Task: estimate the DFT (PBE) result for Fe5Ni [R-3m] (+1.6% biaxial strain in the (11-20) plane, other dimensions held) (remark: doubtful: the average over energy may be far from the value at the Fermi level itself, and can even change the other way).
Answer: density of states within about 0.2 eV of the Fermi level 0.915 states/eV per atom and spin polarisation near the Fermi level -57.27 %

Task: estimate the DFT (PBEsol) result for monoclinic HgMgO4Zn2 [Pm].
Answer: formation energy -1.5 eV per atom

Task: estimate the DFT (PBE) result for rhombohedral CHf5N4 [R-3m] (remark: doubtful: it includes the strain energy of another functional's geometry).
Answer: formation energy -1.7 eV per atom

Task: estimate the HSE06@PBE result for W4Se5Te3 [P3m1].
Answer: calculated smallest direct gap 1.468 eV